a-GaZnO (Ga:Zn = 1:5), O atom (neighbours Zn at 1.89 Å (which has 4 O), Zn at 1.89 Å (3 O), Zn at 1.91 Å (4 O); 3.76 Å from the defect) at an O vacancy (charge +1; the missing O was bonded to 4 Zn; nearest metals Zn at 1.6 Å, Zn at 2.1 Å, Zn at 2.7 Å, Zn at 2.7 Å and Ga at 3.2 Å) by HSE06 on r²SCAN geometries (remark: not checked against measurements; a learned potential made the glass; this form is never the stable one in HSE06) -> ¹⁷O isotropic hfcc -26.3 MHz, smallest-magnitude principal component of the oxygen-17 hyperfine interaction -18.2 MHz, intermediate-magnitude principal value of the ¹⁷O hyperfine tensor -18.9 MHz, largest-magnitude principal value of the ¹⁷O hyperfine tensor -41.6 MHz
amorphous In-Zn oxide (In:Zn = 1:1), In atom (bonded to 6 O; 3.96 Å from the defect) at interstitial H (charge -1; as H on metal; nearest metals Zn at 1.7 Å, In at 1.9 Å, Zn at 2.5 Å, Zn at 3.2 Å and In at 3.3 Å) by LAK on r²SCAN geometries (remark: such values missed their lab check, which had only other elements; a learned potential made the glass; usually not the lowest form at this charge) -> ¹¹⁵In quadrupolar coupling constant C_Q -158 MHz
In-Ga-Zn oxide (amorphous, 3:2:1 metal atomic ratio), O vacancy holding one H (charge 0; as H on metal; the missing O was bonded to 2 In, 1 Ga and 1 Zn; nearest metals Ga at 1.9 Å, In at 2.4 Å, Zn at 2.5 Å, In at 2.6 Å and In at 3.6 Å) by HSE06 on r²SCAN geometries (remark: not checked against measurements; a learned potential made the glass; it may ionize in a larger cell; this form is never the stable one in HSE06) -> standard deviation of the full EPR spectrum due to In, Ga and H hyperfine splittings 549.5 mT, RMS field spread σ_B of the whole In, Ga and H EPR hyperfine pattern about its center of gravity (largest single-nucleus contribution excluded) 9.7 mT, spin participation number divided by the number of atoms in the cell (N ≈ 170) 0.026
elementary step CH2CO* + * → CH2* + CO* on Ru(0001) by RPBE//rev-vdW-DF2 (remark: not checked against measurements) -> Δ_rE for separately adsorbed species -0.84 eV